Crystal & Functional & Remark & Harmonic ΔG$_{ads}$ at 200 °C, 10 Pa [eV] & Harmonic ΔG$_{ads}$ at 300 °C, 10 Pa [eV] & Harmonic ΔG$_{ads}$ at 400 °C, 10 Pa [eV] \\
\hline
MoOCl$_{3}$(ads) on hex. MoSi$_{2}$(10$\bar{1}$1) (Si-term.) & r²SCAN+rVV10//rev-vdW-DF2 & the same calculation in rev-vdW-DF2 missed its lab check on binding energies; some starts fell apart, so it may be short-lived & -1.71 & -1.40 & -1.09 \\
HF adsorbate on Ru(0001) & r²SCAN+rVV10//rev-vdW-DF2 & the same calculation in rev-vdW-DF2 missed its lab check on binding energies & 0.61 & 0.79 & 0.98 \\
Al(N(CH3)2)(CH3)2 adsorbed on Mo(110) & rev-vdW-DF2 & this method missed its lab check on binding energies; some starts fell apart, so it may be short-lived & -0.99 & -0.69 & -0.39 \\
SiBr$_{3}$Cl on the Si-terminated (021) facet of TiSi$_{2}$ in the C49 structure (axis convention a < c < b) & optB88-vdW//rev-vdW-DF2 & the same calculation in rev-vdW-DF2 missed its lab check on binding energies & 0.76 & 1.02 & 1.27 \\
N$_{2}$H$_{4}$ adsorbate on Ir(211) & optB88-vdW//rev-vdW-DF2 & the same calculation in rev-vdW-DF2 missed its lab check on binding energies & -0.72 & -0.46 & -0.21 \\